hexagonal AlGaIn2Se6 (P-6m2), pressure: 1 GPa by PBEsol => ΔV/V -1.469 %
AlIn$_2$AsSb$_2$ (P3m1, no. 156), under 4 GPa by PBEsol => ΔV/V -6.634 %
2H-WSe$_2$, under 3 GPa by PBE+D3(BJ) => ΔV/V -4.660 %
ZrTi$_2$SrO$_6$ (P4/mmm, no. 123), under 4 GPa by PBE => ΔV/V -2.148 %
Ge$_4$Si$_3$C$_3$ (R3m, no. 160), under 3 GPa by PBEsol => ΔV/V -3.167 %
CuBiSeO (P4/nmm, no. 129), under 10 GPa by r2SCAN => ΔV/V -8.929 %
AlBN$_2$ (P-3m1, no. 164), under 6 GPa by PBE+D3(BJ) => ΔV/V -13.22 %
GeSi$_5$ (P3m1, no. 156), under 1 GPa by PBEsol => ΔV/V -1.077 %
SnGe (P6$_3$mc, no. 186), under 0.5 GPa by PBEsol => ΔV/V -0.928 %
CdPbS$_2$ (I4/mcm, no. 140), under 6 GPa by r2SCAN => ΔV/V -8.141 %
TiHfPb$_2$O$_6$ (P4/mmm, no. 123), under 3 GPa by r2SCAN => ΔV/V -1.574 %
GaInO$_3$ II, under 1.5 GPa by PBEsol => ΔV/V -0.782 %
δ-AuSn (P63/mmc), at 1 GPa by PBEsol => ΔV/V -1.056 %
TiZr$_2$HfO$_8$ (P-4m2, no. 115), under 8 GPa by PBE => ΔV/V -4.432 %
IrSr$_2$O$_4$ (I4/mmm, no. 139), under 3 GPa by PBE => ΔV/V -2.090 %
In$_3$O$_4$Br (P4/mmm, no. 123), under 16 GPa by PBEsol => ΔV/V -16.42 %
tetragonal PrNi2Sb2 (I4/mmm), pressure: 1.5 GPa by PBE (remark: not the ground state) => ΔV/V -1.689 %
Zr$_3$HfSe$_8$ (P-4m2, no. 115), under 0.5 GPa by LDA => ΔV/V -0.545 %
Zn6SSe3Te2 (P3m1), at 1.5 GPa by PBE => ΔV/V -2.657 %
TaSbO$_5$ (I4mm, no. 107), under 2.5 GPa by PBEsol => ΔV/V -2.007 %
tetragonal TiBaO$_3$, under 4 GPa by PBEsol => ΔV/V -2.692 %
TiLaO$_2$S (P4/mmm, no. 123), under 8 GPa by PBE => ΔV/V -5.370 %
Sn$_5$Li$_{13}$ (P-3m1, no. 164), under 3 GPa by r2SCAN => ΔV/V -7.929 %
1T-TiSe$_2$ (P-3m1, no. 164), under 1.5 GPa by r²SCAN+D3(BJ) => ΔV/V -3.847 %